Q: What does r2SCAN meta-GGA give for Sr3CaCu4O8 (Pmmm)?
A: The distance to the next valence band of its spin is 0.00 eV.

Task: estimate the r2SCAN+U result for Co2Ca3Te2O12 (No. 1).
Answer: distance to the next valence band of its spin 0.04 eV

Q: What does r2SCAN+U+rVV10 give for VNa6Br6Cl2 (No. 225)?
A: The distance to the next valence band of its spin is 0.00 eV.

Q: What does r2SCAN+rVV10 give for C12H14CuN4O5 (No. 5)?
A: The distance to the next valence band of its spin is 0.00 eV.

Task: estimate the r2SCAN meta-GGA result for ordered Rb0.5Li0.5OsO4 (No. 12).
Answer: distance to the next valence band of its spin 0.00 eV

Task: estimate the r2SCAN+U+rVV10 result for TlMnBr2Cl (P4/mmm).
Answer: distance to the next valence band of its spin 0.01 eV

Task: estimate the r2SCAN meta-GGA result for AlAg2NaF8 (No. 12).
Answer: distance to the next valence band of its spin 0.03 eV

Q: What does r2SCAN+U give for Mn3O2F4 (No. 12)?
A: The distance to the next valence band of its spin is 0.22 eV.

Q: What does r2SCAN+U give for FeKCs2OF5 (No. 107)?
A: The distance to the next valence band of its spin is 0.00 eV.

Task: estimate the r2SCAN+U result for NiMg14SrO16 (No. 123).
Answer: distance to the next valence band of its spin 0.69 eV

Task: estimate the r2SCAN+rVV10 result for Pu2OBr3 (No. 12).
Answer: distance to the next valence band of its spin 0.18 eV

Q: What does r2SCAN+U give for CrFeTl2F6 (No. 139)?
A: The distance to the next valence band of its spin is 0.57 eV.

Q: What does r2SCAN+U give for CeB4O6(OH)2Cl (Cc)?
A: The distance to the next valence band of its spin is 0.00 eV and the distance to the valence top of the other spin is 2.11 eV.

Task: estimate the r2SCAN+U+rVV10 result for CsAgMnCl4 (P21/m).
Answer: distance to the next valence band of its spin 0.18 eV

Q: What does r2SCAN meta-GGA give for IrPbK3O6 (No. 167)?
A: The distance to the next valence band of its spin is 0.37 eV.

Task: estimate the r2SCAN meta-GGA result for GdNaSiS4 (No. 4).
Answer: distance to the next valence band of its spin 0.03 eV

Q: What does r2SCAN+rVV10 give for Na2CeUTe4 (P2/m)?
A: The distance to the next valence band of its spin is 0.00 eV.

Q: What does r2SCAN+U give for LiPbUCl6 (P-31c)?
A: The distance to the next valence band of its spin is 0.00 eV and the distance to the valence top of the other spin is 2.48 eV.

Task: estimate the r2SCAN+U+rVV10 result for Mn3CdI8 (No. 166).
Answer: distance to the next valence band of its spin 0.00 eV

Task: estimate the r2SCAN+U result for NiMg14CaO16 (No. 123).
Answer: distance to the next valence band of its spin 0.11 eV

Task: estimate the r2SCAN+rVV10 result for UCu2Cs2Se4 (No. 12).
Answer: distance to the next valence band of its spin 0.31 eV

Q: What does r2SCAN+U give for LaCoB3O7 (Cmme)?
A: The distance to the next valence band of its spin is 0.03 eV.

Q: What does r2SCAN+U give for CrBiO4 (No. 63)?
A: The distance to the next valence band of its spin is 0.03 eV.

Q: What does r2SCAN+U give for PbCo3P4O14 (No. 14)?
A: The distance to the next valence band of its spin is 0.03 eV.